- amorphous In-Ga-Zn-O (In:Ga:Zn = 1:3:2), Ga atom (bonded to 4 O; 3.39 Å from the defect) at an O vacancy with one H 3.8 Å away (charge -1; as H on metal; the missing O was bonded to 3 Ga; the metals nearest to the vacant site are Ga at 1.4 Å, In at 2.1 Å, Zn at 2.4 Å, Ga at 3.3 Å and Ga at 3.4 Å): LAK on r2SCAN geometries (remark: such values missed their lab check; a learned potential made the glass; metals trap two of the electrons, and in HSE06 such forms are almost never as stable as charge +1) nuclear quadrupole coupling constant C_Q of ⁷¹Ga 17.6 MHz
- amorphous In-Ga-Zn-O (In:Ga:Zn = 1:2:1), Ga atom (bonded to 4 O; to 5 O without the defect; 2.54 Å from the defect) at an O vacancy with one H 2.3 Å away (charge -1; as H on metal; the missing O was bonded to 1 In, 2 Ga and 1 Zn; the metals nearest to the vacant site are Ga at 1.6 Å, In at 1.7 Å, Ga at 2.5 Å, Zn at 2.6 Å and In at 3.7 Å): HSE06 on r2SCAN geometries (remark: such values missed their lab check; a learned potential made the glass; metals trap two of the electrons, and in HSE06 such forms are almost never as stable as charge +1) nuclear quadrupole coupling constant C_Q of ⁷¹Ga -23.3 MHz
- amorphous Ga-Zn-O with Ga:Zn = 5:1, Ga atom (bonded to 4 O at 1.81 to 1.85 Å) (the 3rd highest in coupling of 3 such), no defects, quench #6: HSE06 on r2SCAN geometries (remark: such values missed their lab check; a learned potential made the glass) nuclear quadrupole coupling constant C_Q of ⁷¹Ga -14.5 MHz
- amorphous Ga-Zn-O with Ga:Zn = 1:1, Ga atom (bonded to 4 O; 3.78 Å from the defect) at an O vacancy with one H 2.2 Å away (charge -1; as H on metal; the missing O was bonded to 2 Ga and 2 Zn; the metals nearest to the vacant site are Ga at 1.4 Å, Ga at 1.6 Å, Zn at 2.1 Å, Zn at 2.6 Å and Zn at 2.7 Å): LAK on r2SCAN geometries (remark: such values missed their lab check; a learned potential made the glass; metals trap two of the electrons) nuclear quadrupole coupling constant C_Q of ⁷¹Ga 13.7 MHz
- amorphous Ga-Zn-O with Ga:Zn = 1:2, Ga atom (bonded to 4 O; 3.84 Å from the defect) at an O vacancy with one H 2.8 Å away (charge -1; as H on metal; the missing O was bonded to 3 Ga; the metals nearest to the vacant site are Ga at 1.5 Å, Ga at 1.6 Å, Ga at 2.5 Å, Zn at 3.3 Å and Zn at 3.7 Å): LAK on r2SCAN geometries (remark: such values missed their lab check; a learned potential made the glass; metals trap two of the electrons, and in HSE06 such forms are almost never as stable as charge +1) nuclear quadrupole coupling constant C_Q of ⁷¹Ga 23.1 MHz
- amorphous Ga₂O₃, Ga atom (bonded to 5 O at 1.91 to 1.99 Å), no defects, quench #8: HSE06 on r2SCAN geometries (remark: such values missed their lab check; a learned potential made the glass) nuclear quadrupole coupling constant C_Q of ⁷¹Ga 26.5 MHz
- amorphous Ga-Zn-O with Ga:Zn = 2:1, Ga atom (bonded to 5 O; 3.86 Å from the defect) at interstitial H (charge -1; as H on metal; nearest metals Ga at 1.6 Å, Zn at 2.5 Å, Zn at 3.0 Å, Zn at 3.1 Å and Zn at 3.2 Å): LAK on r2SCAN geometries (remark: such values missed their lab check; a learned potential made the glass; usually not the lowest form at this charge) nuclear quadrupole coupling constant C_Q of ⁷¹Ga 30.0 MHz
- amorphous In-Ga-Zn-O (In:Ga:Zn = 2:3:1), Ga atom (with a share of the trapped electrons; neighbours O at 1.88, 1.91 and 1.96 Å; nearest metal In at 2.65 Å; 3.05 Å from the defect) at interstitial H (charge -1; as a hydroxyl; nearest metals Ga at 2.4 Å, Zn at 2.6 Å, In at 2.8 Å, Ga at 3.0 Å and Ga at 3.1 Å): HSE06 on r2SCAN geometries (remark: such values missed their lab check; a learned potential made the glass; metals trap two of the electrons, and in HSE06 such forms are almost never as stable as charge +1; includes a lasting rearrangement of the glass; the sign means little, as η is near 1) nuclear quadrupole coupling constant C_Q of ⁷¹Ga -29.2 MHz, asymmetry parameter η of the electric field gradient tensor 0.92
- amorphous In-Ga-Zn-O (In:Ga:Zn = 2:1:3), Ga atom (bonded to 4 O at 1.82 to 1.90 Å), no defects, quench #6: r2SCAN meta-GGA (remark: such values missed their lab check; a learned potential made the glass) nuclear quadrupole coupling constant C_Q of ⁷¹Ga 20.3 MHz, asymmetry parameter η of the electric field gradient tensor 0.13
- amorphous In-Ga oxide (In:Ga = 1:5), Ga atom (bonded to 4 O; to 5 O without the defect; 3.92 Å from the defect) at an O vacancy holding one H (charge -1; as H on metal; the missing O was bonded to 3 Ga; nearest metals Ga at 1.8 Å, Ga at 1.8 Å, Ga at 2.6 Å, Ga at 3.4 Å and Ga at 3.5 Å): r2SCAN meta-GGA (remark: such values missed their lab check; a learned potential made the glass; metals trap two of the electrons, and in HSE06 such forms are almost never as stable as charge +1; includes a lasting rearrangement of the glass) nuclear quadrupole coupling constant C_Q of ⁷¹Ga -25.0 MHz, asymmetry parameter η of the electric field gradient tensor 0.44
- amorphous In-Ga-Zn-O (In:Ga:Zn = 1:3:6), Ga atom (bonded to 4 O; 3.76 Å from the defect) at an O vacancy holding one H (charge -1; as H on metal; the missing O was bonded to 1 Ga and 3 Zn; nearest metals Zn at 1.5 Å, Ga at 1.7 Å, Zn at 2.0 Å, Zn at 2.3 Å and Ga at 3.5 Å): r2SCAN meta-GGA (remark: such values missed their lab check; a learned potential made the glass; metals trap two of the electrons, and in HSE06 such forms are almost never as stable as charge +1) nuclear quadrupole coupling constant C_Q of ⁷¹Ga 19.7 MHz, asymmetry parameter η of the electric field gradient tensor 0.42
- amorphous In-Ga-Zn-O (In:Ga:Zn = 1:4:1), Ga atom (bonded to 4 O; 3.43 Å from the defect) at interstitial H (charge -1; as H on metal; nearest metals Zn at 1.6 Å, Ga at 1.8 Å, Ga at 2.4 Å, Ga at 2.8 Å and Ga at 2.9 Å): r2SCAN meta-GGA (remark: such values missed their lab check; a learned potential made the glass; usually not the lowest form at this charge; includes a lasting rearrangement of the glass) nuclear quadrupole coupling constant C_Q of ⁷¹Ga 19.4 MHz, asymmetry parameter η of the electric field gradient tensor 0.71